r²SCAN predicts that a dilute O solute in Hf2NbC3 (P-3m1) has a ΔH_sol(O on C site) of -4.27 eV, a ΔH_sol(O on C site) at saturation of 0.45 eV and a relaxation volume of O on the C site of -1.0 Å3.

r²SCAN predicts that an isolated O impurity in Sc3HfC2 (#156) has a ΔH_sol(O on C site) of -6.79 eV, a ΔH_sol(O on C site) at saturation of 0.03 eV and a relaxation volume of O on the C site of -7.9 Å3.

r²SCAN+rVV10 predicts that an isolated O impurity in ScZr3C3 (#10) has a ΔH_sol(O on C site) of -7.75 eV, a ΔH_sol(O on C site) at saturation of -0.74 eV and a relaxation volume of O on the C site of -4.0 Å3.

r²SCAN gives an isolated O impurity in Ti3TaC4 (#221) a ΔH_sol(O on C site) of -5.18 eV, a ΔH_sol(O on C site) at saturation of -0.18 eV and a relaxation volume of O on the C site of -0.2 Å3.